{"compound": "RbBa2Sr2Ca2H5S4", "space_group": "C2/m", "method": "DD-RSH-CAM with spin-orbit coupling", "calculated excess of the least direct gap over the band gap by DD-RSH-CAM [eV]": 0.00}
{"compound": "monoclinic CaC2-III", "method": "DD-RSH-CAM", "calculated excess of the least direct gap over the band gap by DD-RSH-CAM [eV]": 0.83}
{"compound": "ZnBeO2", "space_group": "Pna21", "method": "DD-RSH-CAM with spin-orbit coupling", "calculated excess of the least direct gap over the band gap by DD-RSH-CAM [eV]": 0.00}
{"compound": "Mg13Ti3O14", "space_group": "Pm-3m", "method": "DD-RSH-CAM", "calculated excess of the least direct gap over the band gap by DD-RSH-CAM [eV]": 0.00}
{"compound": "ZnBe3Te4", "space_group": "P3m1", "method": "DD-RSH-CAM with spin-orbit coupling", "calculated excess of the least direct gap over the band gap by DD-RSH-CAM [eV]": 0.43}
{"compound": "GaAl3Sb4", "space_group": "P-43m", "method": "DD-RSH-CAM with spin-orbit coupling", "calculated excess of the least direct gap over the band gap by DD-RSH-CAM [eV]": 0.19}
{"compound": "MgZnS2", "space_group": "I-42d", "method": "DD-RSH-CAM with spin-orbit coupling", "calculated excess of the least direct gap over the band gap by DD-RSH-CAM [eV]": 0.00}
{"compound": "SnOF2", "space_group": "Pnma", "method": "DD-RSH-CAM with spin-orbit coupling", "calculated excess of the least direct gap over the band gap by DD-RSH-CAM [eV]": 0.00}
{"compound": "Ag3BiF6", "space_group": "P2_1/c", "method": "DD-RSH-CAM with spin-orbit coupling", "calculated excess of the least direct gap over the band gap by DD-RSH-CAM [eV]": 0.44}
{"compound": "Cd2Sb2AsI", "space_group": "C2/c", "method": "DD-RSH-CAM with spin-orbit coupling", "calculated excess of the least direct gap over the band gap by DD-RSH-CAM [eV]": 0.30}
{"compound": "MgGa2Te4", "space_group": "I-4", "method": "DD-RSH-CAM with spin-orbit coupling", "calculated excess of the least direct gap over the band gap by DD-RSH-CAM [eV]": 0.16}
{"compound": "hexagonal Ga2S3", "method": "DD-RSH-CAM with spin-orbit coupling", "calculated excess of the least direct gap over the band gap by DD-RSH-CAM [eV]": 0.00}